Calculations on Ga(Si)–Zn(Si) in elemental silicon-I (charge 0, spin 1/2, about Cs symmetry, nucleus: Si with 3 Si at 2.32 to 2.36 Å and 1 Zn at 2.39 Å, with the most spin, mean of 2 alike) with HSE06 (remark: probably depends on the cell's size; the isotropic part lacks core polarization) yield a ²⁹Si principal hyperfine coupling constant (smallest in magnitude) of -21.6 MHz, a ²⁹Si principal hyperfine coupling constant (intermediate in magnitude) of -22.5 MHz and a largest-magnitude principal component of A(²⁹Si) of -80.6 MHz.